We ran rev-vdW-DF2 on the reaction Hf(MeCp)* + H* → Hf* + MeCpH* on Si-terminated HfSi(210) (axes b < c < a) (MeCpH: 1-methylcyclopentadiene) (remark: this method missed its lab check; only an estimate, as no saddle converged) and found that its E_act vs. separately adsorbed reactants is 2.82 eV.